Computed values

compound, symmetry, system, method, remark, result
SnSe5, C2/m, holes, r2SCAN + SOC, "The undoped crystal's own electrons and holes change the coefficient by 10 μV/K or more up to 10¹⁸ per cm³ at 600 K and up to 10¹⁹ at 900 K, and the second set's often at heavier doping and lower temperature too. Those values, of which some even have their sign reversed, hang on the gap, and on giving electrons and holes the same relaxation time. r2SCAN usually makes a gap too narrow. HSE06 gives these bands a gap of 0.76 eV", Seebeck coefficient at 300 K (doping 1e+18 per cm³) 558 μV/K; Seebeck coefficient at 300 K (doping 1e+19 per cm³) 362 μV/K; Seebeck coefficient at 300 K (doping 1e+20 per cm³) 181 μV/K; Seebeck coefficient at 300 K (doping 1e+21 per cm³) 52 μV/K
AsTeSe2, P1, holes, HSE06 + SOC, -, Seebeck coefficient at 300 K (doping 1e+18 per cm³) 507 μV/K; Seebeck coefficient at 300 K (doping 1e+19 per cm³) 312 μV/K; Seebeck coefficient at 300 K (doping 1e+20 per cm³) 135 μV/K; Seebeck coefficient at 300 K (doping 1e+21 per cm³) 35 μV/K
HgZnS₂, P-4m2, electrons in the conduction band, HSE06 + SOC, -, Seebeck coefficient at 300 K (doping 1e+18 per cm³) -248 μV/K; Seebeck coefficient at 300 K (doping 1e+19 per cm³) -90 μV/K; Seebeck coefficient at 300 K (doping 1e+20 per cm³) -25 μV/K
scheelite LuNbO₄, -, holes, r2SCAN + SOC, -, Seebeck coefficient at 300 K (doping 1e+18 per cm³) 725 μV/K; Seebeck coefficient at 300 K (doping 1e+19 per cm³) 527 μV/K; Seebeck coefficient at 300 K (doping 1e+20 per cm³) 333 μV/K; Seebeck coefficient at 300 K (doping 1e+21 per cm³) 163 μV/K
claudetite I (As₂O₃), -, electrons in the conduction band, HSE06 + SOC, -, Seebeck coefficient at 300 K (doping 1e+18 per cm³) -542 μV/K; Seebeck coefficient at 300 K (doping 1e+19 per cm³) -345 μV/K; Seebeck coefficient at 300 K (doping 1e+20 per cm³) -162 μV/K; Seebeck coefficient at 300 K (doping 1e+21 per cm³) -49 μV/K
HgAs₂, P-3m1, electrons in the conduction band, r2SCAN + SOC, "The undoped crystal's own electrons and holes change the coefficient by 10 μV/K or more up to 10¹⁸ per cm³ at 300 K, up to 10¹⁹ at 600 K and up to 10²⁰ at 900 K, and the second set's often at heavier doping and lower temperature too. Those values hang on the gap, and on giving electrons and holes the same relaxation time. r2SCAN usually makes a gap too narrow. HSE06 gives these bands a gap of 0.26 eV", Seebeck coefficient at 300 K (doping 1e+18 per cm³) -299 μV/K; Seebeck coefficient at 300 K (doping 1e+19 per cm³) -245 μV/K; Seebeck coefficient at 300 K (doping 1e+20 per cm³) -102 μV/K; Seebeck coefficient at 300 K (doping 1e+21 per cm³) -34 μV/K
BaAgAs, P6₃/mmc, holes, HSE06 + SOC, -, Seebeck coefficient at 300 K (doping 1e+18 per cm³) 272 μV/K; Seebeck coefficient at 300 K (doping 1e+19 per cm³) 124 μV/K; Seebeck coefficient at 300 K (doping 1e+20 per cm³) 60 μV/K
AgNbO(SeO₃)₂, Cmcm, electrons in the conduction band, HSE06 + SOC, -, Seebeck coefficient at 300 K (doping 1e+18 per cm³) -663 μV/K; Seebeck coefficient at 300 K (doping 1e+19 per cm³) -464 μV/K; Seebeck coefficient at 300 K (doping 1e+20 per cm³) -267 μV/K; Seebeck coefficient at 300 K (doping 1e+21 per cm³) -87 μV/K
BaAg₂SiTe₃S, Cm, holes, HSE06 + SOC, -, Seebeck coefficient at 300 K (doping 1e+18 per cm³) 384 μV/K; Seebeck coefficient at 300 K (doping 1e+19 per cm³) 194 μV/K; Seebeck coefficient at 300 K (doping 1e+20 per cm³) 60 μV/K; Seebeck coefficient at 300 K (doping 1e+21 per cm³) 37 μV/K
La₂GeI₂, P-3m1, holes, r2SCAN + SOC, "The undoped crystal's own electrons and holes change the coefficient by 10 μV/K or more up to 10¹⁹ per cm³ at 600 K and up to 10²⁰ at 900 K, and the second set's often at heavier doping and lower temperature too. Those values, of which some even have their sign reversed, hang on the gap, and on giving electrons and holes the same relaxation time. r2SCAN usually makes a gap too narrow. HSE06 gives these bands a gap of 0.55 eV", Seebeck coefficient at 300 K (doping 1e+18 per cm³) 670 μV/K; Seebeck coefficient at 300 K (doping 1e+19 per cm³) 475 μV/K; Seebeck coefficient at 300 K (doping 1e+20 per cm³) 296 μV/K; Seebeck coefficient at 300 K (doping 1e+21 per cm³) 135 μV/K
Zn₂Sn₃O₈, C2/m, electrons in the conduction band, HSE06 + SOC, -, Seebeck coefficient at 300 K (doping 1e+18 per cm³) -322 μV/K; Seebeck coefficient at 300 K (doping 1e+19 per cm³) -142 μV/K; Seebeck coefficient at 300 K (doping 1e+20 per cm³) -38 μV/K
BaNb₄O₁₁, P6₃22, holes, HSE06 + SOC, -, Seebeck coefficient at 300 K (doping 1e+18 per cm³) 653 μV/K; Seebeck coefficient at 300 K (doping 1e+19 per cm³) 457 μV/K; Seebeck coefficient at 300 K (doping 1e+20 per cm³) 279 μV/K; Seebeck coefficient at 300 K (doping 1e+21 per cm³) 155 μV/K
La₂HfN₂S₂, I4/mmm, holes, HSE06 + SOC, -, Seebeck coefficient at 300 K (doping 1e+18 per cm³) 441 μV/K; Seebeck coefficient at 300 K (doping 1e+19 per cm³) 250 μV/K; Seebeck coefficient at 300 K (doping 1e+20 per cm³) 91 μV/K; Seebeck coefficient at 300 K (doping 1e+21 per cm³) 28 μV/K
YbZn₂As₂, P-3m1, electrons in the conduction band, HSE06 + SOC, -, Seebeck coefficient at 300 K (doping 1e+18 per cm³) -478 μV/K; Seebeck coefficient at 300 K (doping 1e+19 per cm³) -282 μV/K; Seebeck coefficient at 300 K (doping 1e+20 per cm³) -108 μV/K; Seebeck coefficient at 300 K (doping 1e+21 per cm³) -32 μV/K
LiSr₂Si₃, Fddd, electrons in the conduction band, r2SCAN + SOC, "The undoped crystal's own electrons and holes change the coefficient by 10 μV/K or more up to 10²⁰ per cm³ at 300 K, up to 10²⁰ at 600 K and up to 10²¹ at 900 K, and the second set's often at heavier doping and lower temperature too. Those values, of which some even have their sign reversed, hang on the gap, and on giving electrons and holes the same relaxation time. r2SCAN usually makes a gap too narrow. HSE06 gives these bands no gap", Seebeck coefficient at 300 K (doping 1e+18 per cm³) 21 μV/K; Seebeck coefficient at 300 K (doping 1e+19 per cm³) -1 μV/K; Seebeck coefficient at 300 K (doping 1e+20 per cm³) -134 μV/K; Seebeck coefficient at 300 K (doping 1e+21 per cm³) -68 μV/K
SrCa₂F₆, I4/mmm, holes, HSE06 + SOC, -, Seebeck coefficient at 300 K (doping 1e+18 per cm³) 764 μV/K; Seebeck coefficient at 300 K (doping 1e+19 per cm³) 565 μV/K; Seebeck coefficient at 300 K (doping 1e+20 per cm³) 369 μV/K; Seebeck coefficient at 300 K (doping 1e+21 per cm³) 188 μV/K
MgAlO(PO4), P21/c, electrons, r2SCAN + SOC, -, Seebeck coefficient at 300 K (doping 1e+18 per cm³) -401 μV/K; Seebeck coefficient at 300 K (doping 1e+19 per cm³) -211 μV/K; Seebeck coefficient at 300 K (doping 1e+20 per cm³) -66 μV/K
Au3GeP7, P21/m, electrons, r2SCAN + SOC, "The undoped crystal's own electrons and holes change the coefficient by 10 μV/K or more up to 10²⁰ per cm³ at 300 K, up to 10²⁰ at 600 K and up to 10²¹ at 900 K, and the second set's often at heavier doping and lower temperature too. Those values, of which some even have their sign reversed, hang on the overlap, and on giving electrons and holes the same relaxation time. r2SCAN can close a real gap. HSE06 gives these bands no gap", Seebeck coefficient at 300 K (doping 1e+18 per cm³) 10 μV/K; Seebeck coefficient at 300 K (doping 1e+19 per cm³) 10 μV/K; Seebeck coefficient at 300 K (doping 1e+20 per cm³) 1 μV/K; Seebeck coefficient at 300 K (doping 1e+21 per cm³) -21 μV/K
LiGaBr4, P21/c, holes, r2SCAN + SOC, -, Seebeck coefficient at 300 K (doping 1e+18 per cm³) 626 μV/K; Seebeck coefficient at 300 K (doping 1e+19 per cm³) 429 μV/K; Seebeck coefficient at 300 K (doping 1e+20 per cm³) 243 μV/K; Seebeck coefficient at 300 K (doping 1e+21 per cm³) 96 μV/K
K5La4Si4O16F, I-4, electrons, r2SCAN + SOC, "The electrons are so heavy that they may hop rather than move in bands, which the calculation assumes", Seebeck coefficient at 300 K (doping 1e+18 per cm³) -796 μV/K; Seebeck coefficient at 300 K (doping 1e+19 per cm³) -597 μV/K; Seebeck coefficient at 300 K (doping 1e+20 per cm³) -399 μV/K; Seebeck coefficient at 300 K (doping 1e+21 per cm³) -200 μV/K
Tb₂SnS₅, Pbam, holes, HSE, -, Seebeck coefficient at 300 K (doping 1e+18 per cm³) 542 μV/K; Seebeck coefficient at 300 K (doping 1e+19 per cm³) 346 μV/K; Seebeck coefficient at 300 K (doping 1e+20 per cm³) 166 μV/K; Seebeck coefficient at 300 K (doping 1e+21 per cm³) 66 μV/K
Mg₂Ti₃O₈, P6₃mc, electrons in the conduction band, r2SCAN + SOC, -, Seebeck coefficient at 300 K (doping 1e+18 per cm³) -746 μV/K; Seebeck coefficient at 300 K (doping 1e+19 per cm³) -548 μV/K; Seebeck coefficient at 300 K (doping 1e+20 per cm³) -350 μV/K; Seebeck coefficient at 300 K (doping 1e+21 per cm³) -156 μV/K
ZnInGeAs₃, Cm, electrons in the conduction band, r2SCAN + SOC, "The undoped crystal's own electrons and holes change the coefficient by 10 μV/K or more up to 10¹⁸ per cm³ at 300 K, up to 10¹⁹ at 600 K and up to 10²⁰ at 900 K, and the second set's often at heavier doping and lower temperature too. Those values hang on the gap, and on giving electrons and holes the same relaxation time. r2SCAN usually makes a gap too narrow. HSE06 gives these bands a gap of 0.25 eV", Seebeck coefficient at 300 K (doping 1e+18 per cm³) -106 μV/K; Seebeck coefficient at 300 K (doping 1e+19 per cm³) -127 μV/K; Seebeck coefficient at 300 K (doping 1e+20 per cm³) -59 μV/K
GaOF, P4₁2₁2, electrons in the conduction band, HSE06 + SOC, -, Seebeck coefficient at 300 K (doping 1e+18 per cm³) -368 μV/K; Seebeck coefficient at 300 K (doping 1e+19 per cm³) -181 μV/K; Seebeck coefficient at 300 K (doping 1e+20 per cm³) -53 μV/K
Ca2Bi2O5, P-1, electrons, r2SCAN + SOC, -, Seebeck coefficient at 300 K (doping 1e+18 per cm³) -634 μV/K; Seebeck coefficient at 300 K (doping 1e+19 per cm³) -436 μV/K; Seebeck coefficient at 300 K (doping 1e+20 per cm³) -236 μV/K; Seebeck coefficient at 300 K (doping 1e+21 per cm³) -21 μV/K
LaCuO₂, P6₃/mmc, electrons in the conduction band, r2SCAN + SOC, -, Seebeck coefficient at 300 K (doping 1e+18 per cm³) -612 μV/K; Seebeck coefficient at 300 K (doping 1e+19 per cm³) -414 μV/K; Seebeck coefficient at 300 K (doping 1e+20 per cm³) -224 μV/K; Seebeck coefficient at 300 K (doping 1e+21 per cm³) -82 μV/K
Li₂B₁₀H₁₀, P6₄22, holes, HSE06 + SOC, "The holes are so heavy that they may hop rather than move in bands, which the calculation assumes", Seebeck coefficient at 300 K (doping 1e+18 per cm³) 783 μV/K; Seebeck coefficient at 300 K (doping 1e+19 per cm³) 585 μV/K; Seebeck coefficient at 300 K (doping 1e+20 per cm³) 387 μV/K; Seebeck coefficient at 300 K (doping 1e+21 per cm³) 198 μV/K
MgCdS₂, R3m, electrons in the conduction band, HSE06 + SOC, -, Seebeck coefficient at 300 K (doping 1e+18 per cm³) -301 μV/K; Seebeck coefficient at 300 K (doping 1e+19 per cm³) -126 μV/K; Seebeck coefficient at 300 K (doping 1e+20 per cm³) -33 μV/K
HfTiS4, C2/m, holes, HSE06 + SOC, -, Seebeck coefficient at 300 K (doping 1e+18 per cm³) 559 μV/K; Seebeck coefficient at 300 K (doping 1e+19 per cm³) 363 μV/K; Seebeck coefficient at 300 K (doping 1e+20 per cm³) 181 μV/K; Seebeck coefficient at 300 K (doping 1e+21 per cm³) 52 μV/K
Ba₂TiSe₂S₂, I4/mmm, electrons in the conduction band, r2SCAN + SOC, "The undoped crystal's own electrons and holes change the coefficient by 10 μV/K or more up to 10¹⁹ per cm³ at 300 K, up to 10²⁰ at 600 K and up to 10²⁰ at 900 K, and the second set's often at heavier doping and lower temperature too. Those values hang on the gap, and on giving electrons and holes the same relaxation time. r2SCAN can close a real gap. HSE06 gives these bands a gap of 0.36 eV", Seebeck coefficient at 300 K (doping 1e+18 per cm³) -70 μV/K; Seebeck coefficient at 300 K (doping 1e+19 per cm³) -88 μV/K; Seebeck coefficient at 300 K (doping 1e+20 per cm³) -59 μV/K
tetragonal YOF, -, holes, HSE06 + SOC, -, Seebeck coefficient at 300 K (doping 1e+18 per cm³) 768 μV/K; Seebeck coefficient at 300 K (doping 1e+19 per cm³) 570 μV/K; Seebeck coefficient at 300 K (doping 1e+20 per cm³) 372 μV/K; Seebeck coefficient at 300 K (doping 1e+21 per cm³) 181 μV/K
Na₄Ti₅O₁₂, C2/m, holes, r2SCAN + SOC, -, Seebeck coefficient at 300 K (doping 1e+18 per cm³) 720 μV/K; Seebeck coefficient at 300 K (doping 1e+19 per cm³) 522 μV/K; Seebeck coefficient at 300 K (doping 1e+20 per cm³) 323 μV/K; Seebeck coefficient at 300 K (doping 1e+21 per cm³) 120 μV/K